## AuAt (space group F-43m, #216)
r2SCAN+rVV10 results
net spin moment: 0.00 μB/atom

## K4AgPO4 (space group P2_1/m, #11)
r2SCAN results
net spin moment: 0.00 μB/atom

## ilmenite cadmium metastannate
HSE06+D3 results
net spin moment: 0.00 μB/atom

## KTiO2 (space group R-3m, #166)
r2SCAN results
remark: the magnetic order is undecided
net spin moment: 0.00 μB/atom

## BaCd2InSn (space group P4/nmm)
r2SCAN results
net spin moment: 0.00 μB/atom

## WReO4 (space group P21212)
r2SCAN+U results
net spin moment: 0.00 μB/atom

## Mn3Fe3GaSiB (space group P-6, #174)
r2SCAN results
net spin moment: 1.74 μB/atom

## Y3Cu3O8 (space group P2_1, #4)
r2SCAN results
net spin moment: 0.00 μB/atom